First-principles data

We ran r²SCAN on GaScRbF7 in Amm2 (remark: doubtful: the cell and its end members may not have kept one structure) and found that its RbSc2F7–RbGa2F7 mixing energy (Cmmm endmembers as reference) is 11.34 meV per atom.